Simulation summary

Task: estimate the DFT-r2SCAN result for tetragonal ZnCu₇Hf₄Si₈ (No. 111).
Answer: volume 14.2 Å³ per atom